Calculations on InGa₂AsSb₂ (P3m1) (-3% biaxial strain in the (10-10) plane) with PBEsol yield a lowest optical phonon at the zone centre (negative if imaginary) of 28.17 cm⁻¹.
With PET-OMat-S (machine-learned potential), we obtain for TaNb2TiC4 (P3m1) an energy of formation of -0.2 eV per atom.